{"formula": "monoclinic vanadium tin selenide VSnSe₄", "sg": "P2/m, no. 10", "xc": "SevenNet-l3i5 (machine-learned potential)", "remark": "doubtful: it includes the strain energy of another functional's geometry", "formation enthalpy [eV per atom]": -0.43}
{"formula": "rhombohedral YCl (yttrium monochloride)", "sg": "R-3m, no. 166", "case": "2D sheet, 2 ML", "xc": "LDA", "work function φ [eV]": 5.05}